{"compound": "W (110), bare", "system": "reaction FC6H4NH2 → C6H5FN* + H* (by N-H scission), surface cell area 1.13 nm², p = 10 Pa", "method": "transition-state theory on rev-vdW-DF2//r2SCAN+rVV10", "remark": "this method missed its lab check on sticking probabilities; assumes that the H is carried off", "log10 of the net rate per site in s⁻¹, ignoring competing reactions (150 °C)": 4.3, "log10 of the net rate per site in s⁻¹, ignoring competing reactions (250 °C)": 4.3, "log10 of the net rate per site in s⁻¹, ignoring competing reactions (350 °C)": 4.3, "log10 of the net rate per site in s⁻¹, ignoring competing reactions (450 °C)": 4.3}
{"compound": "a-Si₃N₄ with 4.3 NH₂/nm² and 4.3 NH/nm²", "system": "reaction N-H* + Ru(C6H6)(chd) → N-Ru(C6H6)(chd·H)* (Ru(C6H6)(chd) = (benzene)(1,3-cyclohexadiene)ruthenium) at a full inhibitor layer of acetylacetone (enol) (bound by Hacac + NH2* → C5H7O2* + NH3; 3.4 per nm²), surface cell area 1.16 nm², p = 10 Pa", "method": "transition-state theory on r2SCAN+rVV10", "remark": "not checked against measurements; from a constrained structure, not a true saddle; its edge-sharing tetrahedra may be unusually reactive; one patch of a glass that a learned potential made; the final products' energy is unknown; the slab has a lower form; with estimated vibrations", "log10 of the net rate per site in s⁻¹, ignoring competing reactions (150 °C)": -66.0, "log10 of the net rate per site in s⁻¹, ignoring competing reactions (250 °C)": -53.5, "log10 of the net rate per site in s⁻¹, ignoring competing reactions (350 °C)": -45.1}
{"compound": "amorphous SiO₂ surface with an OH density of 4.1 nm⁻²", "system": "reaction O-H* + Ru(EtCp)2 → O-Ru(EtCp)* + EtCpH (Ru(EtCp)2 = bis(ethylcyclopentadienyl)ruthenium) at a full inhibitor layer of acetylacetone (enol) (bound by Hacac → C5H7O2* + H*; 0.7 per nm²), surface cell area 1.45 nm², p = 10 Pa", "method": "transition-state theory on ωB97M-V//r2SCAN+rVV10", "remark": "not checked against measurements; one patch of a glass that a learned potential made; the product can fall back, so it assumes a further step that takes 1 s; the slab has a lower form; with estimated vibrations", "log10 of the net rate per site in s⁻¹, ignoring competing reactions (150 °C)": -17.9, "log10 of the net rate per site in s⁻¹, ignoring competing reactions (250 °C)": -16.5, "log10 of the net rate per site in s⁻¹, ignoring competing reactions (350 °C)": -14.2}
{"compound": "clean TiN (100) facet", "system": "reaction Ru(EtCp)(dmpd) → Ru(EtCp)* + dmpd* (Ru(EtCp)(dmpd) = (2,4-dimethylpentadienyl)(ethylcyclopentadienyl)ruthenium) at a full inhibitor layer of butylphosphonic acid (bound by BuPO3H2 → PC4H10O3* + ½ H2; 5.6 per nm²), surface cell area 1.78 nm², p = 10 Pa", "method": "transition-state theory on optB88-vdW//r2SCAN+rVV10", "remark": "not checked against measurements; a structure isn't fully relaxed; a surface atom is drawn up, over an unknown barrier; from a constrained structure, not a true saddle; its electronic state is in doubt; the final products' energy is unknown; with estimated vibrations", "log10 of the net rate per site in s⁻¹, ignoring competing reactions (150 °C)": -124.9, "log10 of the net rate per site in s⁻¹, ignoring competing reactions (250 °C)": -101.3, "log10 of the net rate per site in s⁻¹, ignoring competing reactions (350 °C)": -85.3}
{"compound": "Ru (0001), bare", "system": "reaction [C4H9S]* + Ru(PhEt)(Et-chd) → [C4H9S]Ru(PhEt)* + Et-chd (Ru(PhEt)(Et-chd) = (1-ethyl-1,4-cyclohexadiene)(ethylbenzene)ruthenium) at a full inhibitor layer of butanethiol (bound by BuSH → C4H9S* + ½ H2; 5.7 per nm²), less one molecule per cell,, surface cell area 1.57 nm², p = 10 Pa", "method": "transition-state theory on r2SCAN+rVV10", "remark": "not checked against measurements; a structure isn't fully relaxed; from a constrained structure, not a true saddle; its electronic state is in doubt; the final products' energy is unknown; with estimated vibrations", "log10 of the net rate per site in s⁻¹, ignoring competing reactions (150 °C)": -52.0, "log10 of the net rate per site in s⁻¹, ignoring competing reactions (250 °C)": -42.1, "log10 of the net rate per site in s⁻¹, ignoring competing reactions (350 °C)": -35.4}
{"compound": "amorphous HfO2 with 6.7 OH per nm²", "system": "reaction OH* + BuNH2 → C4H10N* + H2O (BuNH2 = butylamine), 1.19 nm² cell, gas at 10 Pa", "method": "transition-state theory on ωB97M-V//r2SCAN+rVV10", "remark": "r2SCAN+rVV10 missed its lab check on sticking probabilities; one patch of a glass that a learned potential made", "log10 of the net rate per site in s⁻¹, ignoring competing reactions (150 °C)": -5.6, "log10 of the net rate per site in s⁻¹, ignoring competing reactions (250 °C)": -1.5, "log10 of the net rate per site in s⁻¹, ignoring competing reactions (350 °C)": -0.6, "log10 of the net rate per site in s⁻¹, ignoring competing reactions (450 °C)": -0.3}
{"compound": "amorphous Al₂O₃ surface with an OH density of 7.2 nm⁻²", "system": "reaction O-H* + Mo(NtBu)2(NMe2)2 → O-Mo(NtBu)2(NMe2)* + HNMe2 (Mo(NtBu)2(NMe2)2 = bis(tert-butylimido)bis(dimethylamido)molybdenum), surface cell area 2.22 nm², p = 10 Pa", "method": "transition-state theory on ωB97M-V//r2SCAN+rVV10", "remark": "r2SCAN+rVV10 missed its lab check on sticking probabilities; includes a surface proton's move; no saddle was found; one patch of a glass that a learned potential made; the path is probably at a poor site; the slab has a lower form", "log10 of the net rate per site in s⁻¹, ignoring competing reactions (150 °C)": 2.4, "log10 of the net rate per site in s⁻¹, ignoring competing reactions (250 °C)": 2.2, "log10 of the net rate per site in s⁻¹, ignoring competing reactions (350 °C)": 1.8, "log10 of the net rate per site in s⁻¹, ignoring competing reactions (450 °C)": 1.5}
{"compound": "bare Cu(111)", "system": "reaction [C5H7O2]* + Hf(NMe2)4 → NMe2* + [C5H7O2]Hf(NMe2)3* (Hf(NMe2)4 = tetrakis(dimethylamido)hafnium) at a full inhibitor layer of acetylacetone (enol) (bound by Hacac → C5H7O2* + ½ H2; 2.7 per nm²), less one molecule per cell,, 1.48 nm² cell, gas at 10 Pa", "method": "transition-state theory on optB88-vdW//r2SCAN+rVV10", "remark": "not checked against measurements; a product has no bond to the surface, and might desorb; from a constrained structure, not a true saddle; the product can fall back, so it assumes a further step that takes 1 s; with estimated vibrations", "log10 of the net rate per site in s⁻¹, ignoring competing reactions (150 °C)": 4.0, "log10 of the net rate per site in s⁻¹, ignoring competing reactions (250 °C)": 0.1, "log10 of the net rate per site in s⁻¹, ignoring competing reactions (350 °C)": -2.8}